## an O vacancy with added 2 H near the interface of orthorhombic Hf0.5Zr0.5O2(100) on amorphous Al2O3, 0.7 Å into the amorphous Al2O3 from interface 1
TASK results
remark: one site in one model; the same calculation in HSE06 missed its lab check
E_t − E_V (+2/0, o-Hf0.5Zr0.5O2): 3.23 eV